Crystal & Space group & Method & Remark & Heat of formation [eV per atom] \\
\hline
B2Ga2Al3P7 & R3m & r2SCAN & - & -0.38 \\
InB3As4 & P-4m2 & r2SCAN & - & 0.05 \\
calcium magnesium carbide (CaMg3C6) & Pm & vdW-DF-cx & doubtful: it includes the strain energy of another functional's geometry & 0.17 \\
titanium gold telluride (Ti6AuTe2) & P-62m & PET-OMAD-S (machine-learned potential) & - & -0.48 \\
Ni6GeSi2 & P-62m & HSE06 & doubtful: it relaxed to a cell whose proportions differ from the given one's by over 8% & -0.49 \\
La5TiAl2C2 & I4/mmm & PBEsol & - & -0.16 \\
Hg5S4Se & Cm & HSE06 & - & -0.26 \\
ZnIn3AsSe4 & P1 & PBEsol+D3 & - & -0.50 \\
Au4Se4Br3Cl & P1 & r2SCAN+D3(BJ) & - & -0.24 \\
gallium aluminum nitride (GaAl4N5) & Immm & LDA & doubtful: it includes the strain energy of another functional's geometry & -1.56 \\
Ni6SiGa & P4/mmm & HSE06 & doubtful & -0.40 \\
gallium tantalum oxide (GaTaO4) & Cmmm & PBEsol & - & -2.50 \\